DFT results

LAK with a full core hole on r2SCAN geometries run on non-crystalline In-Zn oxide of metal composition In:Zn = 5:1, O atom (neighbours Zn at 1.93 Å (which has 5 O), In at 2.10 Å (5 O), In at 2.14 Å (6 O)), defect-free, quenched sample 3, 1 eV broadening, energy scale calibrated to ZnO's measured peak (remark: such values missed their lab check; a learned potential made the glass) finished: leading-edge position of the O K-edge XAS at σ_abs = 0.25 Mb = 531.07 eV, normalized first moment of the O K-edge XAS spectrum over 528–548 eV = 538.58 eV, photon energy of the 1st of 2 absorption maxima at the oxygen K edge = 535.6 eV, O K-edge NEXAFS peak energy (2nd peak out of 2) = 546.1 eV
r2SCAN with half a core hole run on amorphous multicomponent oxide with In, Ga and Zn cations in a mole ratio of 2:1:1, O atom (of a hydroxyl; neighbours Zn at 2.00 Å (which has 4 O), In at 2.26 Å (5 O), In at 2.40 Å (5 O); H at 0.983 Å; 0.98 Å from the defect) at interstitial H (charge +1; as a hydroxyl; nearest metals Zn at 2.6 Å, In at 2.7 Å, In at 3.0 Å, In at 3.0 Å and In at 3.0 Å), 1 eV broadening, energy scale calibrated to ZnO's measured peak (remark: such values missed their lab check; a learned potential made the glass; includes a lasting rearrangement of the glass) finished: leading-edge position of the O K-edge XAS at σ_abs = 0.25 Mb = 533.03 eV, normalized first moment of the O K-edge XAS spectrum over 528–548 eV = 539.96 eV, photon energy of the 1st of 2 absorption maxima at the oxygen K edge = 539.8 eV, O K-edge NEXAFS peak energy (2nd peak out of 2) = 545.6 eV
r2SCAN with half a core hole run on amorphous multicomponent oxide with In, Ga and Zn cations in a mole ratio of 3:2:1, O atom (neighbours Ga at 1.83 Å (which has 4 O), Zn at 1.94 Å (4 O), In at 2.35 Å (6 O), In at 2.50 Å (6 O); 2.53 Å from the defect) at an O vacancy (charge +2; the missing O was bonded to 2 In and 1 Ga; nearest metals Ga at 2.3 Å, In at 2.5 Å, In at 2.6 Å, Zn at 2.9 Å and In at 3.1 Å), 1 eV broadening, energy scale calibrated to ZnO's measured peak (remark: such values missed their lab check; a learned potential made the glass) finished: leading-edge position of the O K-edge XAS at σ_abs = 0.25 Mb = 531.94 eV, normalized first moment of the O K-edge XAS spectrum over 528–548 eV = 538.59 eV, photon energy of the 1st of 3 absorption maxima at the oxygen K edge = 534.0 eV, O K-edge NEXAFS peak energy (2nd peak out of 3) = 535.3 eV, position of the 3rd of 3 oxygen K-edge X-ray absorption peaks = 546.0 eV
LAK with a full core hole on r2SCAN geometries run on amorphous multicomponent oxide with In, Ga and Zn cations in a mole ratio of 5:1:6, O atom (neighbours Ga at 1.81 Å (which has 4 O), Zn at 2.13 Å (4 O), In at 2.18 Å (6 O), In at 2.30 Å (6 O)), defect-free, quenched sample 7, rearranged to a lower form, 1 eV broadening, energy scale calibrated to ZnO's measured peak (remark: such values missed their lab check; a learned potential made the glass) finished: leading-edge position of the O K-edge XAS at σ_abs = 0.25 Mb = 532.27 eV, normalized first moment of the O K-edge XAS spectrum over 528–548 eV = 538.58 eV, photon energy of the 1st of 3 absorption maxima at the oxygen K edge = 534.0 eV, O K-edge NEXAFS peak energy (2nd peak out of 3) = 537.9 eV, position of the 3rd of 3 oxygen K-edge X-ray absorption peaks = 540.6 eV
r2SCAN with half a core hole run on non-crystalline In-Ga oxide of metal composition In:Ga = 3:1, O atom (of a hydroxyl; neighbours In at 2.19 Å (which has 6 O), In at 2.24 Å (6 O), In at 2.48 Å (6 O); H at 0.979 Å; 0.98 Å from the defect) at interstitial H (charge +1; as a hydroxyl; nearest metals In at 2.5 Å, In at 2.7 Å, In at 2.9 Å, In at 3.0 Å and In at 3.1 Å), 1 eV broadening, energy scale calibrated to ZnO's measured peak (remark: such values missed their lab check; a learned potential made the glass) finished: leading-edge position of the O K-edge XAS at σ_abs = 0.25 Mb = 533.00 eV, normalized first moment of the O K-edge XAS spectrum over 528–548 eV = 539.72 eV, photon energy of the 1st of 3 absorption maxima at the oxygen K edge = 534.9 eV, O K-edge NEXAFS peak energy (2nd peak out of 3) = 537.0 eV, position of the 3rd of 3 oxygen K-edge X-ray absorption peaks = 540.1 eV
r2SCAN with a full core hole run on non-crystalline Ga-Zn oxide of metal composition Ga:Zn = 2:1, O atom (neighbours Ga at 1.93 Å (which has 4 O), Ga at 2.01 Å (4 O), Zn at 2.10 Å (4 O), Zn at 2.12 Å (4 O); 2.54 Å from the defect) at an O vacancy (charge +2; the missing O was bonded to 2 Ga and 1 Zn; nearest metals Ga at 2.0 Å, Ga at 2.4 Å, Zn at 2.9 Å, Ga at 3.0 Å and Zn at 3.7 Å), 1 eV broadening, energy scale calibrated to ZnO's measured peak (remark: such values missed their lab check; a learned potential made the glass; includes a lasting rearrangement of the glass) finished: leading-edge position of the O K-edge XAS at σ_abs = 0.25 Mb = 532.76 eV, normalized first moment of the O K-edge XAS spectrum over 528–548 eV = 538.36 eV, photon energy of the 1st of 3 absorption maxima at the oxygen K edge = 533.9 eV, O K-edge NEXAFS peak energy (2nd peak out of 3) = 537.1 eV, position of the 3rd of 3 oxygen K-edge X-ray absorption peaks = 543.5 eV
LAK with a full core hole on r2SCAN geometries run on amorphous InGaZnO4 generated with a cooling rate of 3 K/ps, mean spectrum of 8 random O atoms, defect-free, quenched sample 5, 1 eV broadening, energy scale calibrated to ZnO's measured peak (remark: such values missed their lab check; a learned potential made the glass) finished: leading-edge position of the O K-edge XAS at σ_abs = 0.25 Mb = 531.87 eV, normalized first moment of the O K-edge XAS spectrum over 528–548 eV = 538.54 eV, energy of the absorption maximum in the single-peaked O K-edge spectrum = 534.6 eV
r2SCAN with a full core hole run on non-crystalline In-Ga oxide of metal composition In:Ga = 1:1, O atom (of a hydroxyl; neighbours Ga at 1.88 Å (which has 4 O), In at 2.12 Å (6 O); H at 0.994 Å; 0.99 Å from the defect) at interstitial H (charge +1; as a hydroxyl; nearest metals Ga at 2.5 Å, In at 2.7 Å, In at 2.7 Å, Ga at 2.8 Å and In at 3.1 Å), 1 eV broadening, energy scale calibrated to ZnO's measured peak (remark: such values missed their lab check; a learned potential made the glass) finished: leading-edge position of the O K-edge XAS at σ_abs = 0.25 Mb = 533.22 eV, normalized first moment of the O K-edge XAS spectrum over 528–548 eV = 539.94 eV, photon energy of the 1st of 2 absorption maxima at the oxygen K edge = 537.8 eV, O K-edge NEXAFS peak energy (2nd peak out of 2) = 539.7 eV
LAK with a full core hole on r2SCAN geometries run on amorphous Ga-Zn oxide (Ga:Zn = 1:1), O atom (neighbours Ga at 1.83 Å (which has 4 O), Zn at 1.89 Å (4 O), Zn at 1.90 Å (4 O)), defect-free, quenched sample 3, 1 eV broadening, energy scale calibrated to ZnO's measured peak (remark: such values missed their lab check; a learned potential made the glass) finished: leading-edge position of the O K-edge XAS at σ_abs = 0.25 Mb = 532.22 eV, normalized first moment of the O K-edge XAS spectrum over 528–548 eV = 538.56 eV, photon energy of the 1st of 2 absorption maxima at the oxygen K edge = 535.7 eV, O K-edge NEXAFS peak energy (2nd peak out of 2) = 542.0 eV
LAK with a full core hole on r2SCAN geometries run on non-crystalline Ga-Zn oxide of metal composition Ga:Zn = 1:5, O atom (neighbours Ga at 1.91 Å (which has 4 O), Zn at 1.97 Å (4 O), Zn at 2.03 Å (4 O), Zn at 2.03 Å (4 O)), defect-free, quenched sample 1, 1 eV broadening, energy scale calibrated to ZnO's measured peak (remark: such values missed their lab check; a learned potential made the glass) finished: leading-edge position of the O K-edge XAS at σ_abs = 0.25 Mb = 532.62 eV, normalized first moment of the O K-edge XAS spectrum over 528–548 eV = 538.34 eV, photon energy of the 1st of 3 absorption maxima at the oxygen K edge = 535.8 eV, O K-edge NEXAFS peak energy (2nd peak out of 3) = 537.6 eV, position of the 3rd of 3 oxygen K-edge X-ray absorption peaks = 543.9 eV
r2SCAN with a full core hole run on amorphous multicomponent oxide with In, Ga and Zn cations in a mole ratio of 4:2:3, O atom (neighbours Ga at 1.80 Å (which has 4 O), Zn at 2.08 Å (4 O), In at 2.12 Å (5 O)), defect-free, quenched sample 6, 1 eV broadening, energy scale calibrated to ZnO's measured peak (remark: such values missed their lab check; a learned potential made the glass) finished: leading-edge position of the O K-edge XAS at σ_abs = 0.25 Mb = 531.97 eV, normalized first moment of the O K-edge XAS spectrum over 528–548 eV = 538.38 eV, photon energy of the 1st of 3 absorption maxima at the oxygen K edge = 534.2 eV, O K-edge NEXAFS peak energy (2nd peak out of 3) = 543.4 eV, position of the 3rd of 3 oxygen K-edge X-ray absorption peaks = 546.6 eV
LAK with a full core hole on r2SCAN geometries run on non-crystalline In-Ga oxide of metal composition In:Ga = 1:5, hydroxyl's O at interstitial H (charge +1) (remark: such values missed their lab check; a learned potential made the glass; some sites include a lasting rearrangement of the glass) finished: arithmetic mean of the oxygen K-edge onsets of 32 sites (defined at 0.25 Mb, 1 eV spectral broadening, energy axis calibrated with the measured ZnO peak) = 533.93 eV, minimum O K-edge absorption onset over 32 sites (cross-section threshold 0.25 Mb, 1 eV broadening, calibrated to the measured ZnO peak) = 533.32 eV, highest site-resolved O K-edge NEXAFS onset (32 sites, threshold of 0.25 Mb, spectra broadened by 1 eV and calibrated to the experimental peak of ZnO) = 534.87 eV, 1σ spread in the O K-edge onset energy across 32 sites = 0.35 eV, onset energy E_onset of the O K absorption edge at 0.25 Mb (average of the 14 sites with a first coordination shell of 2 Ga, 1 eV broadening, calibrated against the measured ZnO peak) = 534.11 eV, onset energy of oxygen K-shell absorption (0.25 Mb crossing, 1 eV spectral broadening, calibrated with the measured ZnO peak, average of the 5 atoms with bonds to 2 In and 1 Ga) = 533.75 eV
r2SCAN with a full core hole run on amorphous In-Ga-Zn oxide (In:Ga:Zn = 1:2:1), O atom (neighbours Ga at 1.86 Å (which has 4 O), Ga at 1.86 Å (5 O), In at 2.25 Å (6 O)), defect-free, quenched sample 7, 1 eV broadening, energy scale calibrated to ZnO's measured peak (remark: such values missed their lab check; a learned potential made the glass) finished: leading-edge position of the O K-edge XAS at σ_abs = 0.25 Mb = 532.32 eV, normalized first moment of the O K-edge XAS spectrum over 528–548 eV = 538.64 eV, photon energy of the 1st of 2 absorption maxima at the oxygen K edge = 533.7 eV, O K-edge NEXAFS peak energy (2nd peak out of 2) = 537.4 eV
r2SCAN with a full core hole run on non-crystalline In-Zn oxide of metal composition In:Zn = 1:5, O atom (neighbours Zn at 1.97 Å (which has 4 O), Zn at 1.98 Å (5 O), Zn at 2.07 Å (4 O), In at 2.16 Å (5 O); 2.86 Å from the defect) at an O vacancy (charge +2; the missing O was bonded to 2 In and 2 Zn; nearest metals In at 1.8 Å, Zn at 2.2 Å, Zn at 2.5 Å, In at 2.9 Å and Zn at 3.2 Å), 1 eV broadening, energy scale calibrated to ZnO's measured peak (remark: such values missed their lab check; a learned potential made the glass) finished: leading-edge position of the O K-edge XAS at σ_abs = 0.25 Mb = 530.27 eV, normalized first moment of the O K-edge XAS spectrum over 528–548 eV = 538.71 eV, photon energy of the 1st of 5 absorption maxima at the oxygen K edge = 530.6 eV, O K-edge NEXAFS peak energy (2nd peak out of 5) = 534.7 eV, position of the 3rd of 5 oxygen K-edge X-ray absorption peaks = 538.4 eV, 4th peak energy in O K-XANES (of 5 peaks) = 542.3 eV
LAK with a full core hole on r2SCAN geometries run on amorphous multicomponent oxide with In, Ga and Zn cations in a mole ratio of 2:1:3, O atom (neighbours Zn at 1.94 Å (which has 5 O), Zn at 2.01 Å (4 O), In at 2.21 Å (6 O), In at 2.21 Å (5 O); 3.73 Å from the defect) at an O vacancy (charge 0; the missing O was bonded to 1 Ga and 3 Zn; nearest metals Ga at 1.6 Å, Zn at 1.7 Å, Zn at 1.9 Å, Zn at 2.4 Å and Zn at 3.4 Å), 1 eV broadening, energy scale calibrated to ZnO's measured peak (remark: such values missed their lab check; a learned potential made the glass) finished: leading-edge position of the O K-edge XAS at σ_abs = 0.25 Mb = 531.64 eV, normalized first moment of the O K-edge XAS spectrum over 528–548 eV = 538.31 eV, photon energy of the 1st of 3 absorption maxima at the oxygen K edge = 533.5 eV, O K-edge NEXAFS peak energy (2nd peak out of 3) = 537.9 eV, position of the 3rd of 3 oxygen K-edge X-ray absorption peaks = 544.7 eV
r2SCAN with half a core hole run on non-crystalline In-Ga oxide of metal composition In:Ga = 1:2, O atom (neighbours Ga at 1.84 Å (which has 4 O), Ga at 1.87 Å (4 O), Ga at 1.88 Å (4 O)), defect-free, quenched sample 1, 1 eV broadening, energy scale calibrated to ZnO's measured peak (remark: such values missed their lab check; a learned potential made the glass) finished: leading-edge position of the O K-edge XAS at σ_abs = 0.25 Mb = 533.57 eV, normalized first moment of the O K-edge XAS spectrum over 528–548 eV = 539.66 eV, photon energy of the 1st of 3 absorption maxima at the oxygen K edge = 535.0 eV, O K-edge NEXAFS peak energy (2nd peak out of 3) = 538.6 eV, position of the 3rd of 3 oxygen K-edge X-ray absorption peaks = 543.9 eV
LAK with a full core hole on r2SCAN geometries run on amorphous multicomponent oxide with In, Ga and Zn cations in a mole ratio of 2:3:1, O atom (neighbours Ga at 1.90 Å (which has 5 O), In at 2.16 Å (5 O), In at 2.17 Å (6 O); 3.92 Å from the defect) at an O vacancy (charge 0; the missing O was bonded to 1 In and 2 Ga; nearest metals Ga at 1.4 Å, Ga at 1.7 Å, In at 2.3 Å, Ga at 3.5 Å and Zn at 3.6 Å), 1 eV broadening, energy scale calibrated to ZnO's measured peak (remark: such values missed their lab check; a learned potential made the glass) finished: leading-edge position of the O K-edge XAS at σ_abs = 0.25 Mb = 531.85 eV, normalized first moment of the O K-edge XAS spectrum over 528–548 eV = 538.23 eV, photon energy of the 1st of 3 absorption maxima at the oxygen K edge = 533.7 eV, O K-edge NEXAFS peak energy (2nd peak out of 3) = 537.5 eV, position of the 3rd of 3 oxygen K-edge X-ray absorption peaks = 542.0 eV
LAK with a full core hole on r2SCAN geometries run on non-crystalline In-Zn oxide of metal composition In:Zn = 1:3, O atom (neighbours Zn at 1.93 Å (which has 4 O), Zn at 1.93 Å (4 O), In at 2.02 Å (4 O)), defect-free, quenched sample 6, 1 eV broadening, energy scale calibrated to ZnO's measured peak (remark: such values missed their lab check; a learned potential made the glass) finished: leading-edge position of the O K-edge XAS at σ_abs = 0.25 Mb = 531.30 eV, normalized first moment of the O K-edge XAS spectrum over 528–548 eV = 538.56 eV, energy of the absorption maximum in the single-peaked O K-edge spectrum = 536.0 eV
r2SCAN with half a core hole run on non-crystalline In-Zn oxide of metal composition In:Zn = 1:2, O atom (of a hydroxyl; neighbours Zn at 2.02 Å (which has 4 O), In at 2.16 Å (5 O), In at 2.34 Å (6 O); H at 1.010 Å; 1.01 Å from the defect) at interstitial H (charge +1; as a hydroxyl; nearest metals Zn at 2.4 Å, Zn at 2.6 Å, Zn at 2.6 Å, In at 2.7 Å and In at 2.8 Å), 1 eV broadening, energy scale calibrated to ZnO's measured peak (remark: such values missed their lab check; a learned potential made the glass) finished: leading-edge position of the O K-edge XAS at σ_abs = 0.25 Mb = 532.99 eV, normalized first moment of the O K-edge XAS spectrum over 528–548 eV = 540.26 eV, photon energy of the 1st of 3 absorption maxima at the oxygen K edge = 535.2 eV, O K-edge NEXAFS peak energy (2nd peak out of 3) = 537.8 eV, position of the 3rd of 3 oxygen K-edge X-ray absorption peaks = 541.0 eV
r2SCAN with half a core hole run on non-crystalline Ga-Zn oxide of metal composition Ga:Zn = 1:2, O atom (neighbours Zn at 1.92 Å (which has 4 O), Zn at 1.93 Å (4 O), Zn at 2.02 Å (3 O), Zn at 2.06 Å (5 O); 3.53 Å from the defect) at an O vacancy (charge 0; the missing O was bonded to 1 Ga and 3 Zn; nearest metals Zn at 1.7 Å, Zn at 1.8 Å, Zn at 1.9 Å, Ga at 3.0 Å and Zn at 3.2 Å), 1 eV broadening, energy scale calibrated to ZnO's measured peak (remark: such values missed their lab check; a learned potential made the glass; includes a lasting rearrangement of the glass) finished: leading-edge position of the O K-edge XAS at σ_abs = 0.25 Mb = 531.71 eV, normalized first moment of the O K-edge XAS spectrum over 528–548 eV = 538.91 eV, photon energy of the 1st of 2 absorption maxima at the oxygen K edge = 537.4 eV, O K-edge NEXAFS peak energy (2nd peak out of 2) = 545.4 eV
r2SCAN with half a core hole run on amorphous multicomponent oxide with In, Ga and Zn cations in a mole ratio of 1:4:1, O atom (neighbours Ga at 1.83 Å (which has 4 O), Ga at 1.90 Å (4 O), Zn at 2.00 Å (4 O); 2.4 Å from the defect) at an O vacancy (charge +2; the missing O was bonded to 2 Ga and 1 Zn; nearest metals Ga at 2.3 Å, Zn at 2.4 Å, Ga at 2.6 Å, Ga at 3.5 Å and Ga at 3.6 Å), 1 eV broadening, energy scale calibrated to ZnO's measured peak (remark: such values missed their lab check; a learned potential made the glass) finished: leading-edge position of the O K-edge XAS at σ_abs = 0.25 Mb = 532.45 eV, normalized first moment of the O K-edge XAS spectrum over 528–548 eV = 539.10 eV, photon energy of the 1st of 4 absorption maxima at the oxygen K edge = 534.8 eV, O K-edge NEXAFS peak energy (2nd peak out of 4) = 538.6 eV, position of the 3rd of 4 oxygen K-edge X-ray absorption peaks = 541.8 eV, 4th peak energy in O K-XANES (of 4 peaks) = 546.2 eV
r2SCAN with half a core hole run on amorphous In-Zn oxide (In:Zn = 2:1), O atom (neighbours In at 2.10 Å (which has 3 O), In at 2.10 Å (5 O), In at 2.24 Å (6 O); 2.3 Å from the defect) at an O vacancy (charge 0; the missing O was bonded to 4 In; nearest metals In at 1.4 Å, In at 2.0 Å, In at 2.4 Å, In at 2.8 Å and Zn at 3.7 Å), 1 eV broadening, energy scale calibrated to ZnO's measured peak (remark: such values missed their lab check; a learned potential made the glass) finished: leading-edge position of the O K-edge XAS at σ_abs = 0.25 Mb = 530.56 eV, normalized first moment of the O K-edge XAS spectrum over 528–548 eV = 538.16 eV, photon energy of the 1st of 4 absorption maxima at the oxygen K edge = 533.7 eV, O K-edge NEXAFS peak energy (2nd peak out of 4) = 537.8 eV, position of the 3rd of 4 oxygen K-edge X-ray absorption peaks = 544.7 eV, 4th peak energy in O K-XANES (of 4 peaks) = 547.2 eV
r2SCAN with half a core hole run on amorphous multicomponent oxide with In, Ga and Zn cations in a mole ratio of 1:1:2, O atom (of a hydroxyl; neighbours In at 2.18 Å (which has 6 O), In at 2.19 Å (6 O); H at 0.970 Å; 0.97 Å from the defect) at interstitial H (charge +1; as a hydroxyl; nearest metals In at 2.7 Å, In at 2.8 Å, Zn at 2.9 Å, Zn at 2.9 Å and Ga at 3.1 Å), 1 eV broadening, energy scale calibrated to ZnO's measured peak (remark: such values missed their lab check; a learned potential made the glass) finished: leading-edge position of the O K-edge XAS at σ_abs = 0.25 Mb = 533.07 eV, normalized first moment of the O K-edge XAS spectrum over 528–548 eV = 539.72 eV, photon energy of the 1st of 3 absorption maxima at the oxygen K edge = 534.5 eV, O K-edge NEXAFS peak energy (2nd peak out of 3) = 538.2 eV, position of the 3rd of 3 oxygen K-edge X-ray absorption peaks = 545.1 eV
LAK with a full core hole on r2SCAN geometries run on non-crystalline In-Ga oxide of metal composition In:Ga = 2:1, O atom (neighbours Ga at 1.97 Å (which has 5 O), In at 2.17 Å (6 O), Ga at 2.18 Å (5 O), In at 2.19 Å (7 O)), defect-free, quenched sample 5, 1 eV broadening, energy scale calibrated to ZnO's measured peak (remark: such values missed their lab check; a learned potential made the glass) finished: leading-edge position of the O K-edge XAS at σ_abs = 0.25 Mb = 531.78 eV, normalized first moment of the O K-edge XAS spectrum over 528–548 eV = 538.61 eV, photon energy of the 1st of 3 absorption maxima at the oxygen K edge = 533.5 eV, O K-edge NEXAFS peak energy (2nd peak out of 3) = 536.5 eV, position of the 3rd of 3 oxygen K-edge X-ray absorption peaks = 541.2 eV
r2SCAN with half a core hole run on amorphous In-Ga-Zn oxide (In:Ga:Zn = 2:2:1), O atom (neighbours Ga at 1.95 Å (which has 5 O), Ga at 2.01 Å (5 O), In at 2.18 Å (6 O), In at 2.42 Å (5 O)), defect-free, quenched sample 5, 1 eV broadening, energy scale calibrated to ZnO's measured peak (remark: such values missed their lab check; a learned potential made the glass) finished: leading-edge position of the O K-edge XAS at σ_abs = 0.25 Mb = 532.01 eV, normalized first moment of the O K-edge XAS spectrum over 528–548 eV = 538.77 eV, photon energy of the 1st of 2 absorption maxima at the oxygen K edge = 533.9 eV, O K-edge NEXAFS peak energy (2nd peak out of 2) = 540.3 eV